{"compound": "tetragonal Ca3LaFe4C4", "space_group": "I4mm, #107", "method": "HSE06", "mean density of states in a window of roughly ±0.4 eV centred on EF [states/eV per atom]": 0.350}
{"compound": "orthorhombic HfPtNiZn", "space_group": "Imm2, #44", "method": "LDA", "mean density of states in a window of roughly ±0.4 eV centred on EF [states/eV per atom]": 0.597}
{"compound": "tetragonal Ba3Lu2O7", "space_group": "I4/mmm, #139", "system": "under biaxial strain of +2% in the (110) plane, other dimensions fixed", "method": "PBEsol", "mean density of states in a window of roughly ±0.4 eV centred on EF [states/eV per atom]": 0.964, "energy difference ΔE with respect to the unstrained lattice [meV per atom]": 9.620, "avg. in-plane stress (+ = tension) [GPa]": 4.282}
{"compound": "tetragonal Au4Ag2ZnCd", "space_group": "I4/mmm, #139", "method": "r2SCAN+rVV10", "mean density of states in a window of roughly ±0.4 eV centred on EF [states/eV per atom]": 0.273}
{"compound": "monoclinic Nb2Co2NiAl", "space_group": "P2/m, #10", "method": "r2SCAN", "mean density of states in a window of roughly ±0.4 eV centred on EF [states/eV per atom]": 0.807, "maximum zone-centre vibrational frequency of the computational cell [cm⁻¹]": 416.9}
{"compound": "tetragonal IrNi2InB", "space_group": "P4/mmm, #123", "method": "HSE06", "mean density of states in a window of roughly ±0.4 eV centred on EF [states/eV per atom]": 0.343}
{"compound": "tetragonal Pt2AlGaGe2", "space_group": "P-4m2, #115", "method": "PBEsol", "remark": "doubtful", "mean density of states in a window of roughly ±0.4 eV centred on EF [states/eV per atom]": 0.349}
{"compound": "tetragonal Nb8Cu3Ag", "space_group": "I4mm, #107", "method": "PBEsol", "mean density of states in a window of roughly ±0.4 eV centred on EF [states/eV per atom]": 0.787, "Hill shear modulus [GPa]": 34.06, "Hill-averaged Young's modulus [GPa]": 96.06, "maximum zone-centre vibrational frequency of the computational cell [cm⁻¹]": 249.8, "ΔE_mix vs. P4/nmm Nb2Cu and P4/nmm Nb2Ag [meV per atom]": 12.78, "Hill-averaged Poisson ratio": 0.410}
{"compound": "Ti3GaN2", "space_group": "P63/mmc", "method": "r2SCAN+D3(BJ)", "mean density of states in a window of roughly ±0.4 eV centred on EF [states/eV per atom]": 0.463}
{"compound": "cubic SiC2P4", "space_group": "Pn-3m, #224", "method": "r2SCAN+SOC", "mean density of states in a window of roughly ±0.4 eV centred on EF [states/eV per atom]": 0.541}
{"compound": "rhombohedral SrCaRh3Zn", "space_group": "R3m, #160", "method": "SG4", "mean density of states in a window of roughly ±0.4 eV centred on EF [states/eV per atom]": 0.902, "ΔE_mix vs. R-3m Sr2Rh3Zn and R-3m Ca2Rh3Zn [meV per atom]": 8.182}
{"compound": "monoclinic Sr5CaAg4Zn2", "space_group": "C2/m, #12", "system": "at 8 GPa", "method": "HSE06", "mean density of states in a window of roughly ±0.4 eV centred on EF [states/eV per atom]": 0.605}
{"compound": "tetragonal Ba2Sr2CuPdO4Se2", "space_group": "I-4m2, #119", "method": "LDA", "mean density of states in a window of roughly ±0.4 eV centred on EF [states/eV per atom]": 0.583}
{"compound": "NbMoRuNi", "space_group": "P-1", "method": "PBEsol", "mean density of states in a window of roughly ±0.4 eV centred on EF [states/eV per atom]": 0.796}
{"compound": "Nb3SeTe8", "space_group": "C2/m", "system": "+3.38% shear strain between [100] and [010]", "method": "r2SCAN", "mean density of states in a window of roughly ±0.4 eV centred on EF [states/eV per atom]": 0.636}
{"compound": "monoclinic La4GePTe2", "space_group": "P2/m, #10", "method": "r2SCAN", "mean density of states in a window of roughly ±0.4 eV centred on EF [states/eV per atom]": 0.327}
{"compound": "monoclinic LaBi2Sb", "space_group": "C2/m, #12", "method": "LDA", "mean density of states in a window of roughly ±0.4 eV centred on EF [states/eV per atom]": 0.544}
{"compound": "Y3InO", "space_group": "Pm-3m", "method": "AM05", "mean density of states in a window of roughly ±0.4 eV centred on EF [states/eV per atom]": 0.607}
{"compound": "cubic Ru4ZrGe3", "space_group": "Im-3m, #229", "method": "PBEsol", "mean density of states in a window of roughly ±0.4 eV centred on EF [states/eV per atom]": 0.335, "Hill shear modulus [GPa]": 74.73, "Hill-averaged Young's modulus [GPa]": 202.2, "maximum zone-centre vibrational frequency of the computational cell [cm⁻¹]": 271.7, "ΔE_mix vs. Pm-3m RuGe and Pm-3m RuZr [meV per atom]": -25.46, "Hill-averaged Poisson ratio": 0.352}
{"compound": "cubic Au4Ca4Bi3Sb", "space_group": "P-43m, #215", "method": "HSE06", "mean density of states in a window of roughly ±0.4 eV centred on EF [states/eV per atom]": 0.065, "Hill shear modulus [GPa]": 28.89, "Hill-averaged Young's modulus [GPa]": 74.20, "maximum zone-centre vibrational frequency of the computational cell [cm⁻¹]": 190.3, "ΔE_mix vs. F-43m AuCaBi and F-43m AuCaSb [meV per atom]": 1.756, "Hill-averaged Poisson ratio": 0.284}
{"compound": "A15 Mo3Al", "space_group": "Pm-3n", "method": "HSE06", "mean density of states in a window of roughly ±0.4 eV centred on EF [states/eV per atom]": 0.377, "maximum zone-centre vibrational frequency of the computational cell [cm⁻¹]": 358.9}
{"compound": "AgInTe2", "space_group": "C2/m", "method": "HSE06", "mean density of states in a window of roughly ±0.4 eV centred on EF [states/eV per atom]": 0.346}
{"compound": "tetragonal ScTiZr6Cu4", "space_group": "I4mm, #107", "method": "HSEsol", "mean density of states in a window of roughly ±0.4 eV centred on EF [states/eV per atom]": 0.449}
{"compound": "monoclinic Ga2BiSbS4", "space_group": "P2, #3", "method": "r2SCAN", "mean density of states in a window of roughly ±0.4 eV centred on EF [states/eV per atom]": 0.114, "maximum zone-centre vibrational frequency of the computational cell [cm⁻¹]": 352.8}